clean (110) surface of RuAl, intact adsorbed SiCl2, adsorbed at a surface density of 1.00 × 10¹⁴ per cm² by r²SCAN on r²SCAN+rVV10 geometries (remark: at best metastable, as a reacted form is lower) => adsorbate-modified work function 5.29 eV
pristine Mo(110), intact adsorbed MeCHO, adsorbed at a surface density of 0.89 × 10¹⁴ per cm² by r²SCAN on r²SCAN+rVV10 geometries => adsorbate-modified work function 4.29 eV
Ru(0001), with a full layer of H in fcc hollows, adsorbed atomic F, coverage 0.99 per nm² by r²SCAN on r²SCAN+rVV10 geometries (remark: at best metastable, as a reacted form is lower) => adsorbate-modified work function 5.51 eV
clean NiSi(010) slab (Miller indices referred to the Pnma cell with b shortest), reacted Cr(CO)6 (split into C5CrO5 (on Ni and Si) and CO (on Ni)), adsorbed at a surface density of 0.89 × 10¹⁴ per cm² by r²SCAN on r²SCAN+rVV10 geometries (remark: the thin slab distorts; the surface is metastable, as it has a lower form; other products may be lower) => adsorbate-modified work function 5.13 eV
clean (100) surface of TiN, adsorbed product of the step Ru(dmbd)(CO)3 → Ru(dmbd)(CO)2* + CO* (dmbd = 2,3-dimethylbutadiene), adsorbed at a surface density of 0.86 × 10¹⁴ per cm² by r²SCAN on r²SCAN+rVV10 geometries (remark: the product may have lower forms) => adsorbate-modified work function 3.60 eV
pristine Ir(111), intact adsorbed C2H2, adsorbed at a surface density of 0.98 × 10¹⁴ per cm² by r²SCAN on r²SCAN+rVV10 geometries => adsorbate-modified work function 5.11 eV
clean (110) surface of NiAl, reacted HI (split into I (on Al and Ni) and H (on Ni)), adsorbed at a surface density of 1.08 × 10¹⁴ per cm² by r²SCAN on r²SCAN+rVV10 geometries (remark: other products may be lower) => adsorbate-modified work function 4.53 eV
pristine Cu(111), reacted Si(nPr)Cl3 (split into C3H7Cl2Si (on Cu) and Cl (on Cu)), adsorbed at a surface density of 1.14 × 10¹⁴ per cm² by r²SCAN on r²SCAN+rVV10 geometries (remark: other products may be lower) => adsorbate-modified work function 4.64 eV
pristine Rh(111), intact adsorbed Ta(NMe2)5, adsorbed at a surface density of 1.01 × 10¹⁴ per cm² by r²SCAN on r²SCAN+rVV10 geometries (remark: at best metastable, as a reacted form is lower) => adsorbate-modified work function 3.29 eV
CoSi2(111) (bare, Si-Co-Si termination), intact adsorbed HNMe2, adsorbed at a surface density of 0.91 × 10¹⁴ per cm² by r²SCAN on r²SCAN+rVV10 geometries => adsorbate-modified work function 4.02 eV